Relaxed structures from a DFT study of interstitial As at the 90° Shockley partial in Si (Fd-3m)

They can include metastable forms and reference structures, such as a clean host or a free molecule. Learned potentials proposed many of the starting structures, and made any amorphous part.

The defect in the dipole's cell (AsSi576, charge -1), relaxed in r2SCAN:
577
Lattice="18.8433 -18.9121 -0.0004 21.0148 18.9121 -0.0003 0 0 15.3992" pbc="T T T"
Si 16.567 -15.343 0.048
Si 16.466 -12.983 0.02
Si 23.089 -12.984 0.041
Si 18.679 -12.197 0.024
Si 25.261 -12.145 0.042
Si 11.938 -9.842 0.009
Si 25.235 -9.808 0.004
Si 7.475 -6.656 0.032
Si 9.706 -5.79 0.032
Si 35.373 2.767 0.049
Si 32.963 6.678 0.013
Si 28.494 9.858 0.01
Si 15.185 12.148 0
Si 21.757 12.214 0.017
Si 17.356 12.991 0.01
Si 23.972 13.003 0.028
Si 17.275 15.341 0.037
Si 19.446 16.161 0.049
Si 21.013 -16.147 0.075
Si 9.696 -3.374 0.057
Si 31.847 -2.925 0.054
Si 5.074 -2.747 0.085
Si 38.018 -0.386 0.09
Si 2.498 0.408 0.147
Si 35.789 0.417 0.09
Si 8.645 2.9 0.126
Si 4.345 3.574 0.088
Si 23.878 15.362 0.062
Si 31.76 -0.602 0.152
Si 4.749 -0.39 0.233
Si 9.087 0.621 0.523
As 29.833 0.453 0.893
Si 11.352 0.629 1.427
Si 15.734 -0.398 1.702
Si 13.146 -3.477 1.823
Si 15.445 -2.744 1.828
Si 22.442 -0.386 1.809
Si 17.993 0.394 1.775
Si 24.725 0.399 1.805
Si 18.277 2.743 1.828
Si 24.972 2.749 1.848
Si 11.771 2.911 1.788
Si 27.273 3.454 1.831
Si 13.984 3.597 1.812
Si 20.513 3.55 1.845
Si 13.105 -13.009 1.942
Si 15.328 -12.203 1.94
Si 15.3 -9.834 1.914
Si 21.951 -9.84 1.925
Si 28.521 -9.788 1.886
Si 17.531 -9.051 1.913
Si 10.814 -9.03 1.936
Si 24.147 -9.031 1.926
Si 30.734 -6.757 1.9
Si 17.563 -6.689 1.88
Si 24.172 -6.686 1.902
Si 10.826 -6.626 1.945
Si 32.942 -6.019 1.932
Si 13.084 -5.857 1.872
Si 19.796 -5.898 1.883
Si 26.379 -5.908 1.898
Si 26.453 -3.567 1.912
Si 19.907 -3.539 1.852
Si 22.146 -2.734 1.861
Si 31.98 2.643 1.93
Si 27.346 5.843 1.875
Si 14.05 5.936 1.853
Si 20.627 5.91 1.873
Si 29.603 6.622 1.913
Si 16.257 6.702 1.87
Si 22.861 6.702 1.882
Si 9.687 6.806 1.871
Si 16.283 9.045 1.902
Si 29.609 9.027 1.932
Si 22.897 9.065 1.91
Si 11.901 9.832 1.883
Si 18.479 9.851 1.908
Si 25.129 9.852 1.919
Si 18.448 12.204 1.938
Si 25.107 12.222 1.949
Si 20.645 13.004 1.946
Si 17.702 -16.14 1.983
Si 19.897 -15.347 1.993
Si 19.791 -12.991 1.956
Si 21.988 -12.195 1.96
Si 6.32 -5.886 1.962
Si 32.917 -3.703 1.967
Si 6.248 -3.514 2
Si 28.692 -2.952 2.011
Si 35.039 -2.785 1.974
Si 8.468 -2.649 2.017
Si 34.829 -0.421 2.047
Si 39.051 0.414 2.035
Si 5.44 2.771 2.025
Si 34.192 3.535 1.968
Si 7.567 3.665 2.038
Si 7.509 5.997 1.973
Si 20.548 15.359 1.978
Si 22.743 16.155 1.993
Si 1.435 -0.395 2.064
Si 32.625 0.321 2.106
Si 5.81 0.423 2.188
Si 8.087 -0.312 2.381
Si 29.326 -0.821 2.709
Si 12.369 -0.306 3.42
Si 14.66 0.404 3.6
Si 12.024 -2.649 3.739
Si 19.07 -0.402 3.703
Si 21.323 0.406 3.72
Si 14.991 2.748 3.728
Si 10.771 3.761 3.739
Si 18.638 -9.844 3.843
Si 14.166 -9.055 3.834
Si 20.852 -9.051 3.845
Si 27.418 -9.054 3.818
Si 14.196 -6.673 3.802
Si 20.88 -6.694 3.815
Si 27.422 -6.738 3.824
Si 16.449 -5.906 3.798
Si 23.093 -5.89 3.821
Si 16.548 -3.543 3.759
Si 23.189 -3.536 3.8
Si 18.809 -2.754 3.769
Si 25.405 -2.748 3.822
Si 25.671 -0.401 3.793
Si 28.374 2.652 3.789
Si 21.599 2.757 3.766
Si 30.724 3.351 3.841
Si 17.213 3.538 3.754
Si 23.86 3.545 3.774
Si 30.716 5.772 3.841
Si 17.321 5.894 3.79
Si 23.969 5.909 3.8
Si 10.779 6.066 3.783
Si 12.997 6.745 3.781
Si 19.536 6.699 3.8
Si 26.227 6.67 3.802
Si 13.001 9.066 3.805
Si 19.571 9.057 3.83
Si 26.255 9.052 3.835
Si 15.202 9.83 3.834
Si 21.786 9.852 3.838
Si 21.009 -16.152 3.928
Si 16.559 -15.351 3.903
Si 16.458 -12.992 3.871
Si 23.083 -12.993 3.891
Si 18.672 -12.203 3.876
Si 25.254 -12.16 3.893
Si 11.928 -9.86 3.858
Si 25.223 -9.828 3.855
Si 7.476 -6.661 3.881
Si 29.654 -6.11 3.868
Si 9.706 -5.792 3.881
Si 29.684 -3.824 3.918
Si 9.697 -3.375 3.906
Si 31.842 -2.997 3.899
Si 5.073 -2.747 3.937
Si 31.419 -0.711 3.862
Si 35.367 2.752 3.899
Si 4.341 3.567 3.939
Si 32.946 6.651 3.862
Si 28.495 9.851 3.858
Si 15.177 12.161 3.872
Si 21.757 12.212 3.868
Si 17.352 12.992 3.87
Si 23.971 13.002 3.877
Si 17.265 15.341 3.908
Si 23.877 15.361 3.914
Si 19.437 16.159 3.91
Si 38.004 -0.39 3.971
Si 27.894 0.34 4.035
Si 2.49 0.404 4.007
Si 35.769 0.403 3.999
Si 8.646 2.899 3.976
Si 4.745 -0.391 4.087
Si 9.094 0.621 4.372
Si 11.359 0.629 5.275
Si 15.735 -0.398 5.55
Si 17.994 0.392 5.622
Si 11.773 2.911 5.637
Si 28.521 -9.802 5.739
Si 17.551 -6.701 5.73
Si 24.158 -6.697 5.75
Si 13.082 -5.86 5.721
Si 19.782 -5.908 5.734
Si 26.362 -5.925 5.743
Si 26.441 -3.588 5.737
Si 13.147 -3.478 5.672
Si 19.884 -3.549 5.705
Si 15.445 -2.745 5.677
Si 22.113 -2.741 5.716
Si 22.332 -0.386 5.674
Si 24.558 0.415 5.675
Si 18.277 2.741 5.676
Si 24.944 2.755 5.705
Si 20.512 3.548 5.692
Si 27.248 3.499 5.703
Si 13.987 3.597 5.66
Si 14.051 5.935 5.702
Si 20.628 5.907 5.72
Si 27.324 5.872 5.738
Si 16.258 6.7 5.72
Si 22.861 6.701 5.728
Si 9.685 6.796 5.722
Si 17.698 -16.145 5.835
Si 19.894 -15.351 5.845
Si 13.076 -13.049 5.791
Si 19.786 -12.996 5.807
Si 15.305 -12.228 5.789
Si 21.983 -12.201 5.81
Si 15.286 -9.854 5.763
Si 21.944 -9.848 5.775
Si 17.517 -9.065 5.762
Si 10.812 -9.035 5.785
Si 24.139 -9.04 5.775
Si 30.754 -6.832 5.779
Si 10.826 -6.628 5.794
Si 32.923 -5.993 5.805
Si 6.322 -5.888 5.81
Si 6.251 -3.515 5.849
Si 28.64 -2.844 5.772
Si 35.002 -2.754 5.825
Si 31.912 2.614 5.785
Si 34.148 3.483 5.808
Si 7.508 5.991 5.824
Si 29.594 6.61 5.767
Si 16.282 9.043 5.754
Si 29.609 9.019 5.78
Si 22.898 9.064 5.757
Si 11.914 9.776 5.752
Si 25.13 9.849 5.762
Si 18.478 9.85 5.759
Si 18.446 12.203 5.792
Si 25.109 12.22 5.794
Si 20.643 13.002 5.797
Si 20.544 15.358 5.831
Si 22.739 16.155 5.844
Si 32.881 -3.662 5.855
Si 8.471 -2.65 5.866
Si 28.997 -0.52 5.896
Si 1.426 -0.398 5.927
Si 34.569 -0.41 5.853
Si 32.199 0.235 5.902
Si 39.037 0.409 5.905
Si 5.441 2.768 5.874
Si 7.568 3.66 5.889
Si 5.816 0.422 6.035
Si 8.093 -0.312 6.229
Si 12.373 -0.305 7.271
Si 14.665 0.404 7.453
Si 16.444 -5.91 7.65
Si 16.541 -3.546 7.612
Si 23.177 -3.544 7.645
Si 18.798 -2.757 7.625
Si 25.39 -2.755 7.645
Si 12.026 -2.648 7.588
Si 19.041 -0.403 7.569
Si 25.556 -0.399 7.614
Si 27.761 0.333 7.608
Si 21.278 0.412 7.599
Si 28.325 2.649 7.638
Si 14.991 2.749 7.579
Si 21.586 2.761 7.622
Si 17.213 3.534 7.604
Si 23.846 3.557 7.63
Si 10.773 3.758 7.59
Si 17.322 5.89 7.639
Si 10.78 6.062 7.635
Si 13.003 6.726 7.642
Si 19.536 6.696 7.649
Si 16.543 -15.36 7.747
Si 16.448 -13 7.719
Si 23.084 -12.994 7.741
Si 18.664 -12.21 7.724
Si 25.254 -12.161 7.742
Si 11.922 -9.868 7.707
Si 18.631 -9.851 7.693
Si 25.222 -9.829 7.703
Si 14.161 -9.061 7.684
Si 20.845 -9.057 7.694
Si 27.417 -9.057 7.666
Si 7.478 -6.659 7.729
Si 14.191 -6.678 7.652
Si 20.872 -6.7 7.665
Si 27.415 -6.741 7.664
Si 29.635 -6.076 7.674
Si 23.083 -5.897 7.669
Si 9.707 -5.791 7.73
Si 29.629 -3.779 7.666
Si 35.343 2.742 7.74
Si 30.689 3.335 7.704
Si 30.7 5.762 7.701
Si 23.96 5.919 7.656
Si 32.934 6.64 7.712
Si 26.213 6.694 7.659
Si 13.01 9.041 7.674
Si 19.572 9.054 7.678
Si 26.249 9.07 7.688
Si 15.202 9.829 7.685
Si 21.786 9.851 7.685
Si 28.495 9.853 7.706
Si 15.174 12.163 7.721
Si 21.758 12.21 7.715
Si 17.344 13.003 7.717
Si 23.972 13.004 7.721
Si 17.248 15.357 7.747
Si 21.013 -16.152 7.776
Si 9.699 -3.374 7.755
Si 31.742 -2.868 7.75
Si 5.076 -2.748 7.784
Si 37.913 -0.398 7.8
Si 35.63 0.38 7.797
Si 8.647 2.897 7.826
Si 4.343 3.567 7.789
Si 23.879 15.361 7.759
Si 19.425 16.161 7.757
Si 31.164 -0.588 7.897
Si 4.756 -0.392 7.935
Si 2.506 0.405 7.85
Si 9.096 0.619 8.222
Si 11.36 0.628 9.126
Si 29.007 -0.586 9.269
Si 15.73 -0.398 9.41
Si 13.146 -3.477 9.524
Si 15.444 -2.745 9.532
Si 22.323 -0.384 9.538
Si 17.986 0.392 9.491
Si 24.545 0.422 9.535
Si 18.272 2.741 9.53
Si 11.774 2.91 9.49
Si 27.234 3.519 9.547
Si 13.988 3.592 9.517
Si 20.504 3.551 9.548
Si 13.082 -13.034 9.641
Si 15.31 -12.22 9.638
Si 15.288 -9.848 9.613
Si 21.945 -9.846 9.624
Si 28.521 -9.797 9.587
Si 17.52 -9.062 9.612
Si 10.812 -9.032 9.634
Si 24.14 -9.038 9.623
Si 30.739 -6.792 9.6
Si 17.552 -6.699 9.581
Si 24.159 -6.695 9.596
Si 10.826 -6.626 9.643
Si 32.911 -5.961 9.635
Si 13.083 -5.859 9.572
Si 19.783 -5.907 9.585
Si 26.364 -5.924 9.584
Si 26.426 -3.585 9.568
Si 19.885 -3.548 9.557
Si 28.637 -2.885 9.562
Si 22.115 -2.74 9.566
Si 31.933 2.637 9.648
Si 24.935 2.761 9.558
Si 14.053 5.93 9.563
Si 20.623 5.91 9.574
Si 27.317 5.89 9.584
Si 29.589 6.622 9.62
Si 16.26 6.696 9.569
Si 22.854 6.707 9.583
Si 9.687 6.8 9.572
Si 16.286 9.038 9.601
Si 29.608 9.028 9.631
Si 22.896 9.069 9.609
Si 11.907 9.806 9.591
Si 18.48 9.851 9.606
Si 25.122 9.87 9.609
Si 18.447 12.205 9.633
Si 25.106 12.234 9.642
Si 20.645 13.002 9.643
Si 17.695 -16.144 9.675
Si 19.892 -15.351 9.69
Si 19.786 -12.995 9.654
Si 21.983 -12.2 9.658
Si 6.322 -5.884 9.658
Si 32.845 -3.621 9.667
Si 6.253 -3.513 9.697
Si 34.987 -2.755 9.674
Si 8.472 -2.648 9.715
Si 1.422 -0.399 9.749
Si 39.03 0.408 9.704
Si 5.443 2.769 9.724
Si 34.162 3.503 9.657
Si 7.569 3.663 9.738
Si 7.509 5.994 9.673
Si 20.547 15.358 9.672
Si 22.742 16.153 9.688
Si 34.585 -0.41 9.759
Si 32.256 0.27 9.809
Si 5.82 0.423 9.885
Si 8.095 -0.311 10.079
Si 12.369 -0.306 11.124
Si 27.978 0.336 11.173
Si 14.659 0.402 11.309
Si 12.024 -2.648 11.44
Si 19.055 -0.401 11.434
Si 25.704 -0.384 11.385
Si 14.992 2.745 11.434
Si 28.368 2.68 11.446
Si 10.773 3.761 11.44
Si 18.64 -9.842 11.542
Si 14.167 -9.052 11.534
Si 20.854 -9.048 11.544
Si 27.423 -9.046 11.514
Si 14.196 -6.671 11.502
Si 20.883 -6.69 11.514
Si 27.425 -6.727 11.509
Si 29.643 -6.046 11.515
Si 16.449 -5.905 11.501
Si 23.097 -5.885 11.517
Si 29.646 -3.742 11.5
Si 16.548 -3.543 11.465
Si 23.197 -3.529 11.491
Si 18.808 -2.754 11.481
Si 25.415 -2.733 11.481
Si 21.299 0.411 11.471
Si 21.584 2.763 11.474
Si 17.213 3.535 11.458
Si 23.839 3.559 11.48
Si 17.323 5.89 11.49
Si 23.959 5.923 11.507
Si 10.779 6.067 11.486
Si 12.996 6.748 11.491
Si 19.536 6.698 11.502
Si 26.201 6.73 11.492
Si 12.999 9.071 11.52
Si 19.573 9.056 11.528
Si 26.243 9.095 11.529
Si 15.201 9.834 11.522
Si 21.787 9.853 11.538
Si 15.173 12.168 11.546
Si 21.011 -16.15 11.622
Si 16.559 -15.347 11.595
Si 16.46 -12.988 11.567
Si 23.085 -12.99 11.589
Si 18.674 -12.201 11.573
Si 25.257 -12.155 11.591
Si 11.928 -9.854 11.558
Si 25.227 -9.822 11.552
Si 7.476 -6.652 11.578
Si 9.707 -5.788 11.58
Si 9.698 -3.373 11.606
Si 31.783 -2.884 11.621
Si 5.076 -2.747 11.633
Si 37.99 -0.39 11.632
Si 35.749 0.409 11.617
Si 35.364 2.76 11.587
Si 30.72 3.378 11.551
Si 4.343 3.57 11.636
Si 30.713 5.795 11.553
Si 32.948 6.659 11.563
Si 28.493 9.865 11.554
Si 21.759 12.213 11.564
Si 17.349 12.997 11.559
Si 23.973 13.003 11.576
Si 17.257 15.349 11.584
Si 23.881 15.362 11.61
Si 19.433 16.16 11.597
Si 2.495 0.405 11.686
Si 8.647 2.9 11.677
Si 4.749 -0.391 11.777
Si 31.32 -0.593 11.876
Si 9.093 0.622 12.073
Si 29.08 -0.58 12.942
Si 11.355 0.629 12.977
Si 15.731 -0.399 13.262
Si 17.987 0.394 13.344
Si 11.772 2.911 13.339
Si 27.22 3.587 13.326
Si 28.521 -9.786 13.438
Si 17.563 -6.689 13.431
Si 24.174 -6.682 13.445
Si 13.085 -5.855 13.422
Si 19.797 -5.897 13.436
Si 26.381 -5.907 13.431
Si 26.452 -3.566 13.406
Si 13.147 -3.475 13.374
Si 19.909 -3.538 13.409
Si 28.663 -2.846 13.402
Si 15.445 -2.744 13.382
Si 22.149 -2.731 13.419
Si 22.427 -0.38 13.375
Si 24.702 0.409 13.361
Si 18.275 2.743 13.384
Si 24.956 2.768 13.392
Si 13.985 3.598 13.364
Si 20.509 3.552 13.403
Si 14.05 5.936 13.406
Si 20.626 5.911 13.426
Si 27.319 5.938 13.397
Si 16.258 6.7 13.415
Si 22.858 6.706 13.436
Si 9.687 6.808 13.423
Si 16.284 9.042 13.442
Si 11.9 9.837 13.446
Si 17.704 -16.138 13.527
Si 19.899 -15.345 13.54
Si 13.104 -13.006 13.491
Si 19.793 -12.989 13.504
Si 15.329 -12.203 13.488
Si 21.989 -12.193 13.508
Si 15.3 -9.834 13.463
Si 21.953 -9.838 13.473
Si 17.53 -9.051 13.462
Si 10.816 -9.023 13.485
Si 24.149 -9.027 13.473
Si 30.73 -6.751 13.462
Si 10.828 -6.62 13.494
Si 32.932 -5.997 13.48
Si 6.321 -5.885 13.511
Si 32.891 -3.673 13.511
Si 6.25 -3.513 13.548
Si 35.018 -2.77 13.517
Si 31.975 2.686 13.496
Si 34.197 3.537 13.51
Si 7.509 5.999 13.523
Si 29.596 6.648 13.466
Si 29.609 9.045 13.478
Si 22.897 9.068 13.462
Si 18.481 9.851 13.455
Si 25.128 9.856 13.471
Si 18.45 12.203 13.48
Si 25.107 12.225 13.5
Si 20.646 13.003 13.492
Si 20.55 15.359 13.519
Si 22.745 16.155 13.538
Si 8.469 -2.649 13.566
Si 1.44 -0.395 13.603
Si 34.758 -0.406 13.561
Si 32.534 0.364 13.594
Si 39.058 0.416 13.56
Si 5.441 2.771 13.573
Si 7.567 3.666 13.588
Si 5.811 0.424 13.733
Si 8.088 -0.311 13.928
Si 28.056 0.444 14.823
Si 12.365 -0.306 14.973
Si 14.654 0.405 15.156
Si 28.345 2.777 15.206
Si 16.455 -5.9 15.35
Si 16.553 -3.539 15.312
Si 23.229 -3.525 15.347
Si 18.814 -2.751 15.324
Si 25.467 -2.748 15.35
Si 12.022 -2.648 15.289
Si 19.083 -0.4 15.268
Si 25.827 -0.412 15.264
Si 21.342 0.407 15.294
Si 14.989 2.748 15.28
Si 21.603 2.76 15.322
Si 17.21 3.54 15.307
Si 23.864 3.549 15.329
Si 10.77 3.761 15.289
Si 17.32 5.897 15.34
Si 10.778 6.066 15.334
Si 12.995 6.747 15.335
Si 18.644 -9.837 15.392
Si 14.175 -9.043 15.384
Si 20.859 -9.044 15.394
Si 27.431 -9.022 15.366
Si 14.201 -6.664 15.352
Si 20.893 -6.685 15.364
Si 27.438 -6.695 15.366
Si 29.644 -5.958 15.38
Si 23.11 -5.881 15.369
Si 29.654 -3.624 15.389
Si 30.723 3.399 15.397
Si 30.736 5.814 15.386
Si 23.969 5.913 15.355
Si 19.535 6.701 15.352
Si 26.225 6.68 15.361
Si 13 9.068 15.361
Si 19.571 9.058 15.379
Si 26.253 9.06 15.392
Si 15.206 9.821 15.373
Si 21.786 9.854 15.389
